Simulation summary

[DFT (PBEsol)] MoGeO₄ (No. 109): elastic constant C13 = 151.5 GPa, elastic constant C33 = 518.2 GPa, elastic constant C44 = 117.5 GPa, Poisson's ratio (Hill average) = 0.289, longitudinal speed of sound in a polycrystal = 7.758 km/s, transverse speed of sound in a polycrystal = 4.224 km/s
[DFT (PBEsol)] NbRh2Al (P4/mmm): elastic constant C13 = 171.7 GPa, elastic constant C33 = 346.7 GPa, elastic constant C44 = 133.7 GPa, Poisson's ratio (Hill average) = 0.287, longitudinal speed of sound in a polycrystal = 6.336 km/s, transverse speed of sound in a polycrystal = 3.462 km/s
[DFT (PBEsol)] Li₂RaGeSe₄ (No. 121): elastic constant C13 = 24.49 GPa, elastic constant C33 = 45.59 GPa, elastic constant C44 = 15.82 GPa, Poisson's ratio (Hill average) = 0.295, longitudinal speed of sound in a polycrystal = 3.419 km/s, transverse speed of sound in a polycrystal = 1.845 km/s
[DFT (PBEsol)] RhAuSn₂ (No. 164): elastic constant C13 = 83.84 GPa, elastic constant C33 = 242.0 GPa, elastic constant C44 = 53.73 GPa, Poisson's ratio (Hill average) = 0.359, longitudinal speed of sound in a polycrystal = 3.982 km/s, transverse speed of sound in a polycrystal = 1.869 km/s
[DFT (PBEsol)] LiLuTe₂ (No. 164): elastic constant C13 = 15.11 GPa, elastic constant C33 = 63.91 GPa, elastic constant C44 = 25.06 GPa, Poisson's ratio (Hill average) = 0.210, longitudinal speed of sound in a polycrystal = 3.208 km/s, transverse speed of sound in a polycrystal = 1.944 km/s
[r2SCAN meta-GGA] CoPt2Ni3 (P3m1): elastic constant C13 = 124.8 GPa, elastic constant C33 = 357.7 GPa, elastic constant C44 = 72.72 GPa, largest spin moment on one atom = 2.078 μB, Poisson's ratio (Hill average) = 0.310, longitudinal speed of sound in a polycrystal = 5.008 km/s
[DFT (PBEsol)] VPd₂Au (No. 160): elastic constant C13 = 129.2 GPa, elastic constant C33 = 303.9 GPa, elastic constant C44 = 41.46 GPa, Poisson's ratio (Hill average) = 0.374, longitudinal speed of sound in a polycrystal = 4.532 km/s, transverse speed of sound in a polycrystal = 2.031 km/s
[DFT (PBEsol)] MnCo3Ga4 (P4/mmm): elastic constant C13 = 155.4 GPa, elastic constant C33 = 195.2 GPa, elastic constant C44 = 120.1 GPa, largest spin moment on one atom = 2.391 μB, Poisson's ratio (Hill average) = 0.306, longitudinal speed of sound in a polycrystal = 5.616 km/s